First-principles data

ZrTaGa (space group P4/nmm)
functional: DFT (PBEsol)
remark: without LO-TO splitting
top optical phonon: 223 cm⁻¹

B₂NP (space group Pmn2₁), uniaxial strain ε = -0.75% along [010]
functional: r2SCAN meta-GGA
lattice constant a: 2.885 Å
lattice constant b: 5.026 Å
lattice constant c: 4.747 Å
density: 3.213 g/cm³
mean distance to the nearest neighbour: 1.677 Å
shortest distance from N to its first shell of neighbours: 1.576 Å